Simulation summary

At the r²SCAN level, CeRhAsN (P4/nmm) shows a dNN(Ce–N) of 2.29 Å and a dNN(Rh–As) of 2.44 Å.
At the r²SCAN level, CoPS (Pbca) shows a dNN(P–S) of 2.16 Å and a dNN(Co–P) of 2.21 Å.
At the r²SCAN level, Ba₂PbUO₆ (Fm3̄m) shows a dNN(U–O) of 2.07 Å, a dNN(Pb–O) of 2.41 Å and a dNN(Ba–O) of 3.17 Å.
According to r²SCAN, Li₄CuTeO₆ (C2) has a dNN(Te–O) of 1.90 Å, a dNN(Cu–O) of 1.99 Å and a dNN(Li–O) of 2.03 Å.
At the r²SCAN+rVV10 level, Fr₅IBr₄ (Immm) shows a dNN(Fr–Br) of 3.67 Å and a dNN(Fr–I) of 3.74 Å.
According to r²SCAN+rVV10, Y₃Bi₂Se (P3̄m1) has a dNN(Y–Se) of 2.96 Å and a dNN(Y–Bi) of 3.10 Å.
At the r²SCAN level, La₄GaSi₃ (Pmm2) shows a distance between nearest silicon atoms of 2.52 Å, a dNN(Ga–Si) of 2.55 Å, a dNN(La–Ga) of 3.18 Å and a dNN(La–Si) of 3.18 Å.
According to r²SCAN, Pd₈Ga₂Al (C2/m) has a dNN(Pd–Ga) of 2.46 Å and a dNN(Pd–Al) of 2.51 Å.
At the r²SCAN+rVV10 level, CsSeS₂ (C2/c) shows a dNN(Se–S) of 2.15 Å and a dNN(Cs–S) of 3.49 Å.
According to r²SCAN, FePt3Cu (C2/c) has a dNN(Fe–Pt) of 2.63 Å and a dNN(Pt–Cu) of 2.64 Å.
At the r²SCAN+U level, La₄Cu₃MoO₁₂ (P2₁/m) shows a dNN(Mo–O) of 1.81 Å, a dNN(Cu–O) of 1.83 Å and a dNN(La–O) of 2.40 Å.
At the r²SCAN level, Zn₃Ga₂Al₂ (P1̄) shows a dNN(Zn–Ga) of 2.59 Å and a dNN(Zn–Al) of 2.63 Å.
At the r²SCAN+U level, Li2Mn3TeO8 (C2/c) shows a dNN(Mn–O) of 1.90 Å, a dNN(Te–O) of 1.93 Å and a dNN(Li–O) of 2.03 Å.
According to r²SCAN+rVV10, Li₃CeSc₂Te₆ (C2/m) has a dNN(Li–Te) of 2.89 Å, a dNN(Sc–Te) of 2.95 Å and a dNN(Ce–Te) of 3.14 Å.
According to r²SCAN, La2Ir4Ga3Ge (P-4m2) has a dNN(Ir–Ga) of 2.50 Å, a dNN(Ir–Ge) of 2.51 Å and a dNN(La–Ir) of 3.25 Å.
According to r²SCAN+rVV10, Cs3Y3ZrS8 (R-3m) has a dNN(Zr–S) of 2.61 Å, a dNN(Y–S) of 2.73 Å and a dNN(Cs–S) of 3.45 Å.